Within r2SCAN+rVV10, the reaction Si-H* + SbCl3 → Si-SbCl2* + HCl (ligand exchange on a hydrogen-ended surface) on Si(100)-(2×1), with one H on each dimer atom (1.18 nm² cell) is found to have a TS distance between the H and Cl atoms that become bonded of 1.51 angstrom, a TS distance between the Sb and Si atoms that become bonded of 2.91 angstrom, a R(Si-H) in the transition-state geometry, bond broken of 1.87 angstrom, a R(Sb-Cl) in the transition-state geometry, bond broken of 2.88 angstrom and a lower limit of the transition-state imaginary frequency of 664 cm⁻¹.